Q: What does HSE06 on r²SCAN geometries give for an O atom (bonded to 3 In and 1 Zn; to 2 In and 1 Zn without the defect; 3.29 Å from the defect) at interstitial H (charge -1; as H on metal; nearest metals Zn at 1.6 Å, In at 2.0 Å, Ga at 2.9 Å, Ga at 3.1 Å and In at 3.3 Å) in low-density a-InGaZnO<sub>4</sub> (ρ = 5.24 g/cm³) (remark: such values missed their lab check; a learned potential made the glass; usually not the lowest form at this charge)?
A: The electric quadrupole coupling constant C_Q of the O-17 nucleus is -3.66 MHz.